DFT results

Crystal & Case & Theory & Remark & Result \\
\hline
InGaZnO4 (R3m) with Ta on 11.1% of the Ga sites (1.4×10²¹ cm⁻³) & crystal with Ga and Zn in separate layers, periodic array of neutral dopants, at the undoped r2SCAN lattice, no spin-orbit coupling & DFT-r2SCAN & the same calculation in HSE06 missed its lab check & optical effective mass along c (undoped host with as many electrons in rigid bands) 1.01 m_e; optical effective mass perpendicular to c (undoped host with as many electrons in rigid bands) 0.540 m_e \\
2H-WS2 (P63/mmc) with As on 1.56% of the S sites (5.7×10²⁰ cm⁻³) & bulk layered crystal, periodic array of neutral dopants, at the undoped r2SCAN+rVV10 lattice, no spin-orbit coupling & r2SCAN on r2SCAN+rVV10 geometries & the same calculation in HSE06 missed its lab check & optical effective mass along c (undoped host with as many holes in rigid bands) 0.928 m_e; optical effective mass perpendicular to c (undoped host with as many holes in rigid bands) 0.704 m_e \\
Si3Ge (P-4m2) with Te on 6.25% of the Ge sites (7.5×10²⁰ cm⁻³) & ordered alloy, periodic array of neutral dopants, at the undoped r2SCAN lattice, no spin-orbit coupling & TASK on r2SCAN geometries & the same calculation in HSE06 missed its lab check & optical effective mass along c (undoped host with as many electrons in rigid bands) 0.487 m_e; optical effective mass perpendicular to c (undoped host with as many electrons in rigid bands) 0.438 m_e \\
InGaZnO$_4$ in the R3m structure with 11.1% Sn occupancy of the In positions (dopant density 1.4×10²¹ cm⁻³) & gallium and zinc occupying different crystal layers, neutral dopant superlattice, r2SCAN cell parameters of the undoped host, SOC excluded & HSE06 on r2SCAN geometries & this method missed its lab check & optical effective mass along c (undoped host with as many electrons in rigid bands) 0.534 m_e; optical effective mass perpendicular to c (undoped host with as many electrons in rigid bands) 0.424 m_e \\